r²SCAN gives monoclinic PaO(PO<sub>4</sub>) (C2/c, no. 15) a magnetic moment of 0.0 Bohr magnetons per atom.

r²SCAN gives trigonal RePt<sub>2</sub>Au<sub>2</sub> (P-3m1, no. 164) a formation enthalpy of 0.0 eV atom⁻¹.

PET-MAD (on structures that it relaxed, not DFT) predicts that the (113) surface of V3Zn2Ga2Al5 (P4/mmm) has an activation energy for dissociative chemisorption of H<sub>2</sub>(g) (ML potential energies and geometries) of 0.00 eV and an activation energy for H<sub>2</sub>* dissociation (ML potential energies and geometries) of 0.20 eV.

GGA-PBE gives the (311) surface plane of cubic SrIr<sub>2</sub> (Fd-3m, no. 227) an E<sub>surf</sub> of 1.3 J/m^2.